First-principles data

Calculations on a (10-10)-oriented Pt$_{3}$Sn surface (space group P6$_{3}$/mmc, hexagonal) with r²SCAN yield a work function of 4.94 eV.
With r²SCAN, we obtain for a (111)-oriented Fe$_{2}$NiPt$_{2}$Al surface (space group P2/m, monoclinic) a work function of 4.81 eV.
With r²SCAN, we obtain for a (0001)-oriented Ac$_{5}$Si$_{3}$ surface (space group P6$_{3}$/mcm, hexagonal) (same facet, different termination) a work function of 2.19 eV.
With r²SCAN, we obtain for a (0001)-oriented Ti$_{6}$C$_{4}$Sb$_{3}$ surface (space group P-6m2, hexagonal) a work function of 4.65 eV.
With r²SCAN, we obtain for a (211)-oriented NbNi$_{4}$As$_{2}$ surface (space group P4$_{2}$/mnm, tetragonal) (spin-restricted) a work function of 4.73 eV.
Calculations on the (201) surface of Fe2Pd5 (space group C2/c) with r²SCAN yield a work function of 4.78 eV.
Calculations on the (10-10) surface of RbY2Te3 (space group P63/mmc) with r2SCAN+rVV10 yield a work function of 3.09 eV.
With r²SCAN, we obtain for a (010)-oriented Ho$_{5}$Pt$_{4}$ surface (space group Pnma, orthorhombic) a work function of 3.59 eV.
With r2SCAN+D4, we obtain for the (001) surface of Pt3Te (space group I4/mmm) a work function of 3.86 eV.
With r2SCAN+rVV10, we obtain for a (0001)-oriented LiSn$_{2}$Te$_{3}$ surface (space group P-3m1, trigonal) a work function of 3.84 eV.
With r²SCAN, we obtain for a (111)-oriented ZrInAl$_{2}$ surface (space group P4/mmm, tetragonal) a work function of 4.28 eV.
With r²SCAN, we obtain for a (11-20)-oriented MgZn2-type ZrOs$_{2}$ surface a work function of 4.49 eV.
Calculations on a (314)-oriented V$_{2}$WRe$_{4}$Al surface (space group I4/mmm, tetragonal) with r²SCAN yield a work function of 4.45 eV.
With r²SCAN, we obtain for a (10-10)-oriented Hf$_{2}$Ta$_{2}$AlC$_{3}$ surface (space group P6$_{3}$/mmc, hexagonal) a work function of 4.03 eV.
Calculations on the (110) surface of MnCo (space group Pm-3m) with r²SCAN yield a work function of 4.35 eV.
With r²SCAN, we obtain for a (10-14)-oriented MgCu$_{3}$ surface (space group R-3m, rhombohedral) a work function of 3.90 eV.
Calculations on the (01-11) surface of Ba2O (space group P-3m1) with r2SCAN+rVV10 yield a work function of 2.57 eV.
With r2SCAN+rVV10, we obtain for the (101) surface of CuIrTe2 (space group Pnnm) a work function of 4.83 eV.
Calculations on a (221)-oriented L12 MgAl$_{3}$ surface with r²SCAN yield a work function of 3.90 eV.
Calculations on a (110)-oriented PrSi$_{2}$ surface (space group I4$_{1}$/amd, tetragonal) with r²SCAN yield a work function of 3.71 eV.
With r2SCAN+rVV10, we obtain for a (001)-oriented YGeCl surface (space group P4/nmm, tetragonal) a work function of 2.71 eV.
With r²SCAN, we obtain for a (211)-oriented PtCu$_{3}$Be$_{4}$ surface (space group Im-3m, cubic) a work function of 4.76 eV.
Calculations on a (211)-oriented Nb$_{2}$B surface (space group I4/mcm, tetragonal) with r²SCAN yield a work function of 4.32 eV.
With r2SCAN+rVV10, we obtain for a (11-20)-oriented Hf$_{3}$Te$_{4}$ surface (space group P6$_{3}$/m, hexagonal) a work function of 4.04 eV.
With r²SCAN, we obtain for a (111)-oriented BaAu$_{3}$Ga$_{4}$ surface (space group P4/mmm, tetragonal) a work function of 3.79 eV.
With r²SCAN, we obtain for the (10-1) surface of ThFeGe2 (space group P21/m) a work function of 3.35 eV.
Calculations on the (110) surface of PtIn (space group Pm-3m) with r²SCAN yield a work function of 4.61 eV.
Calculations on a (111)-oriented Ti$_{4}$TaGe$_{3}$ surface (space group I4/mcm, tetragonal) with r²SCAN yield a work function of 4.24 eV.
With r²SCAN, we obtain for a (112)-oriented Ba$_{4}$La$_{2}$Cu$_{4}$Ta$_{2}$O$_{17}$ surface (space group P4/mmm, tetragonal) a work function of 4.93 eV.
With r²SCAN, we obtain for the (20-21) surface of hexagonal-diamond Ge (space group P63/mmc) a work function of 4.61 eV. As measured, Ge (diamond, Fd-3m) has a work function of 4.8 eV.
Calculations on a (001)-oriented AgHgCdTe$_{3}$ surface (space group C2/m, monoclinic) with r2SCAN+rVV10 yield a work function of 6.20 eV.
Calculations on a (10-11)-oriented Mo$_{3}$Te$_{3}$I surface (space group R-3, rhombohedral) with r²SCAN yield a work function of 4.91 eV.